Computed values

Compound & System & Functional & Remark & Result \\
\hline
(0001) surface of ruthenium, initially bare, with 1.3 sulfur atoms added per square nanometer & recoil ejection of S from the surface, kick along the outward normal to the S atom, which has 3 S-Ru bonds to the surface and is outermost, 0.76 nm² cell at 0 K, one trajectory after a recoil of 6.482 eV & r²SCAN molecular dynamics & - & net potential-energy increase ΔEp after 8.76 fs 1.25 eV; net potential-energy increase ΔEp after 19.39 fs 3.28 eV; net potential-energy increase ΔEp after 33.94 fs 4.82 eV; net potential-energy increase ΔEp after 51.18 fs 5.38 eV; net potential-energy increase ΔEp after 80.8 fs 5.81 eV \\
clean monoclinic HfO2(-111) surface & recoil ejection of O from the surface, kick 50° from the outward normal at a random open azimuth to the O atom, which has 2 O-Hf bonds to the surface and is outermost, 1.31 nm² cell at 0 K, one trajectory after a recoil of 16.11 eV & r²SCAN molecular dynamics & - & net potential-energy increase ΔEp after 5.99 fs 2.92 eV; net potential-energy increase ΔEp after 13.85 fs 7.11 eV; net potential-energy increase ΔEp after 22.92 fs 8.20 eV; net potential-energy increase ΔEp after 33.45 fs 8.75 eV; net potential-energy increase ΔEp after 45.4 fs 9.31 eV; net potential-energy increase ΔEp after 59.94 fs 9.74 eV \\
non-crystalline Al2O3 with OH, rearranged, then with 0.9 bromine per nm² replacing OH & recoil ejection of Br from the surface, kick along the outward normal to the Br atom, which has 1 Br-Al bond to the surface and lies 0.55 Å below the highest atom, 1.11 nm² cell at 0 K, one trajectory after a recoil of 6.992 eV & r²SCAN molecular dynamics & the fragment may still share charge with the slab where its flight was stopped; a learned potential made the glass & net potential-energy increase ΔEp after 113.8 fs 4.23 eV; net potential-energy increase ΔEp after 134.8 fs 4.38 eV \\
monolayer of MoS2, then modified (S replaced by 2 O: 11.5 per nm²) & recoil ejection of MoO4 from the surface, kick along the outward normal to the group MoO4 as a whole with ligands that it shared with its neighbours, which has 2 Mo-O and 3 O-Mo bonds to the surface and whose Mo lies 1.85 Å below the highest atom, 1.40 nm² cell at 0 K, one trajectory after a recoil of 24.06 eV & r²SCAN molecular dynamics & - & net potential-energy increase ΔEp after 9.73 fs 2.01 eV; net potential-energy increase ΔEp after 20.14 fs 4.49 eV; net potential-energy increase ΔEp after 30.7 fs 5.18 eV; net potential-energy increase ΔEp after 42.78 fs 5.89 eV; net potential-energy increase ΔEp after 57.12 fs 7.28 eV; net potential-energy increase ΔEp after 69.76 fs 8.26 eV \\
(110) surface of molybdenum, initially bare, with 7.2 fluorine atoms added per square nanometer & recoil ejection of F from the surface, kick along the outward normal to the F atom, which has 3 F-Mo bonds to the surface and is outermost, 0.84 nm² cell at 0 K, one trajectory after a recoil of 5.733 eV & r²SCAN molecular dynamics & may be off, as the trajectory didn't conserve energy well; the fragment may still share charge with the slab where its flight was stopped & net potential-energy increase ΔEp after 7.24 fs 0.87 eV; net potential-energy increase ΔEp after 15.45 fs 2.22 eV; net potential-energy increase ΔEp after 23.52 fs 3.17 eV; net potential-energy increase ΔEp after 35.17 fs 3.90 eV \\
F-exchanged α-quartz SiO2(0001) (9.7 geminal silanols per nm², 6.3 OH→F exchanges per nm²) & one impact of a neutral 25 eV Ar atom, incident along the normal, aimed at a point 0.1 Å from the highest Si atom, on a line that passes 1.10 Å from F 0.1 Å above the top and 1.50 Å from O 0.4 Å below the top, slab at 0 K, depths below the host's highest atom, negative above it & r²SCAN molecular dynamics & the total energy wasn't well conserved; one trajectory, not a mean & net potential-energy increase ΔEp after 81.1 fs 14.42 eV; net potential-energy increase ΔEp after 108.1 fs 13.24 eV; net potential-energy increase ΔEp after 135 fs 11.34 eV; net potential-energy increase ΔEp after 160.3 fs 11.04 eV; net potential-energy increase ΔEp after 186.3 fs 10.81 eV; net potential-energy increase ΔEp after 226.7 fs 9.31 eV \\
Br/Si(100)-(2×1) (two Br per dimer, one on each atom) & one impact of a neutral 25 eV Cl atom, incident along the normal, aimed at a point 0.1 Å from the highest Si atom, on a line that passes 0.77 Å from Br 2.1 Å above the top and 0.10 Å from Si at the top, slab at 0 K, depths below the host's highest atom, negative above it & r²SCAN molecular dynamics & one trajectory, not a mean & net potential-energy increase ΔEp after 0.8 fs -0.29 eV; net potential-energy increase ΔEp after 6.1 fs -0.35 eV; net potential-energy increase ΔEp after 11.5 fs -0.32 eV; net potential-energy increase ΔEp after 16.9 fs 1.12 eV; net potential-energy increase ΔEp after 22.9 fs 10.89 eV; net potential-energy increase ΔEp after 25.2 fs 12.75 eV \\
TiN(100) with each replaced N exchanged for 2 O, 11.2 per nm², starting from the bare surface & recoil ejection of Ti from the surface, kick along the outward normal to the Ti atom, which has 5 Ti-O bonds to the surface and lies 0.44 Å below the highest atom, 0.71 nm² cell at 0 K, one trajectory after a recoil of 11.6 eV & r²SCAN molecular dynamics & - & net potential-energy increase ΔEp after 8.05 fs 1.29 eV; net potential-energy increase ΔEp after 16.75 fs 2.67 eV; net potential-energy increase ΔEp after 24.8 fs 3.98 eV; net potential-energy increase ΔEp after 36.21 fs 6.00 eV; net potential-energy increase ΔEp after 50.79 fs 6.90 eV; net potential-energy increase ΔEp after 67.63 fs 8.12 eV \\
GaN(0001) with 0.75 ML Cl (three per four top-layer Ga atoms) & one impact of a neutral 5 eV H atom, incident along the normal, aimed at a point 0.1 Å from the highest Ga atom, on a line that passes 1.78 Å from Cl 1.8 Å above the top and 1.85 Å from Cl 1.8 Å above the top, slab at 0 K, depths below the host's highest atom, negative above it & r²SCAN molecular dynamics & one trajectory, not a mean & net potential-energy increase ΔEp after 11.8 fs 4.40 eV; net potential-energy increase ΔEp after 14.4 fs -0.05 eV; net potential-energy increase ΔEp after 18.7 fs 0.15 eV; net potential-energy increase ΔEp after 20.9 fs 0.08 eV; net potential-energy increase ΔEp after 23 fs 0.03 eV; net potential-energy increase ΔEp after 27.2 fs 0.05 eV \\
pristine copper (111) surface & one impact of a neutral 50 eV Ar atom, incident at 75° from the normal, on a line that passes 1.76 Å from Cu at the top and 1.16 Å from Cu at the top, slab at 0 K, depths below the host's highest atom, negative above it & r²SCAN molecular dynamics & one trajectory, not a mean & net potential-energy increase ΔEp after 0.8 fs -0.03 eV; net potential-energy increase ΔEp after 5 fs -0.03 eV; net potential-energy increase ΔEp after 9.2 fs -0.03 eV; net potential-energy increase ΔEp after 13.4 fs -0.02 eV; net potential-energy increase ΔEp after 17.6 fs 0.00 eV; net potential-energy increase ΔEp after 21.8 fs 0.03 eV \\
pristine aluminum (100) surface & recoil ejection of Al from the surface, kick along the outward normal to the Al atom, which has 12 Al-Al bonds to the surface and lies 2.03 Å below the highest atom, 1.27 nm² cell at 0 K, one trajectory after a recoil of 12.36 eV & r²SCAN molecular dynamics & - & net potential-energy increase ΔEp after 118.74 fs 8.20 eV; net potential-energy increase ΔEp after 135.32 fs 8.74 eV \\
pristine tungsten (100) surface & one impact of a neutral 15 eV He atom, incident along the normal, on a line that passes 1.86 Å from W at the top and 1.91 Å from W at the top, slab at 0 K, depths below the host's highest atom, negative above it & r²SCAN molecular dynamics & one trajectory, not a mean & net potential-energy increase ΔEp after 0.5 fs 0.06 eV; net potential-energy increase ΔEp after 2.9 fs 0.22 eV; net potential-energy increase ΔEp after 5.4 fs 0.60 eV; net potential-energy increase ΔEp after 7.8 fs 1.38 eV; net potential-energy increase ΔEp after 10.4 fs 2.93 eV; net potential-energy increase ΔEp after 13.2 fs 5.36 eV \\
rearranged form of amorphous Si3N4 with NH2 and NH & one impact of a neutral 25 eV O atom, incident along the normal, on a line that passes 1.12 Å from N 4.2 Å below the top and 0.41 Å from Si 5.2 Å below the top, slab at 0 K, depths below the host's highest atom, negative above it & r²SCAN molecular dynamics & one trajectory, not a mean; a learned potential made the glass & net potential-energy increase ΔEp after 245.6 fs 6.48 eV \\
2×1 reconstructed Si0.5Ge0.5(100) surface, each dimer atom bearing one H, with O added at a density of 6.5 per square nanometre & recoil ejection of O from the surface, kick along the outward normal to the O atom, which has 1 O-Ge and 1 O-Si bonds to the surface and lies 1.23 Å below the highest atom, 1.22 nm² cell at 0 K, one trajectory after a recoil of 11.4 eV & r²SCAN molecular dynamics & - & net potential-energy increase ΔEp after 66.72 fs 9.43 eV; net potential-energy increase ΔEp after 98.32 fs 8.75 eV \\